First-principles data

Calculations on NpAcYO6 (space group P-31c, #163) with DFT-r2SCAN yield an abs(m_spin) on Np (SOC) of 0.94 Bohr magnetons and a net spin moment with SOC of 0.94 μB per formula unit.